First-principles data

orthorhombic AgRhGeS4 (space group Imma), V_Ge^0 center, 28-atom supercell by r²SCAN => avg. 1NN radial relaxation around the defect (+ outward, − inward) 0.050 Å, largest displacement of a host atom 0.205 Å
(10-10)-oriented hexagonal Sr5Mg surface (space group P-62m), 18.2 Å thick film by GGA-PBEsol => computed band-gap energy 0.0 eV
(110)-oriented orthorhombic Au2Zn2Al surface (space group Cmc21), 12.5 Å thick film by HSE (remark: doubtful: the cells may differ in a second way, such as a distortion that only some of them made, so their differences needn't come from the stated change) => work function Φ 4.4 eV
orthorhombic Ta2Si3Ge (space group Amm2) by PET-OMat-S (machine-learned potential) => formation energy per atom -0.3 eV atom⁻¹